DFT results

## Sr4OSe3 (Pmmm)
GGA-PBEsol results
formation enthalpy: -2.11 eV/atom

## Pt6CdAg3 (Pm)
PET-MAD-S 1.6 (machine-learned potential) results
formation enthalpy: -0.09 eV/atom

## ordered Bi$_{2}$Te$_{1.5}$S$_{1.5}$ (Pmn2$_{1}$, no. 31)
r2SCAN+D4 results
remark: doubtful: it includes the strain energy of another functional's geometry
formation enthalpy: -0.31 eV/atom

## Sc$_{4}$InAl$_{2}$N$_{7}$ (R3m, no. 160)
GGA-PBEsol results
formation enthalpy: -1.46 eV/atom

## Au$_{4}$ZrS$_{4}$ (I$\bar{4}$2m, no. 121)
r²SCAN results
formation enthalpy: -0.37 eV/atom

## Tl$_{2}$BaCd$_{2}$O$_{4}$ (C2/m, no. 12)
GGA-PBEsol results
formation enthalpy: -1.15 eV/atom

## Cs$_{2}$AuCl (R$\bar{3}$m, no. 166)
vdW-DF2 results
formation enthalpy: -1.50 eV/atom

## Ir$_{2}$SnGeTe$_{8}$ (P$\bar{1}$, no. 2)
GGA-PBEsol results
formation enthalpy: -0.20 eV/atom

## BaSr (P-3m1)
PET-OMat-S (machine-learned potential) results
formation enthalpy: 0.01 eV/atom

## Ca4Ir2PdPtZn2 (Cm)
GGA-PBEsol results
formation enthalpy: -0.56 eV/atom

## In$_{2}$Al$_{3}$As$_{3}$Bi$_{2}$ (R3m, no. 160)
optB88-vdW results
remark: doubtful: it includes the strain energy of another functional's geometry
formation enthalpy: -0.18 eV/atom

## stannite Ag2ZnGeS4
PET-OMAD-S (machine-learned potential) results
formation enthalpy: -0.37 eV/atom
experiment: Ag2ZnGeS4 (phase not stated): formation enthalpy -449.2 kJ/mol (298 K)